crystal	symmetry	functional	magnetization M [μ_B/atom]
VSnS2Se2	P-3m1	LDA	0.17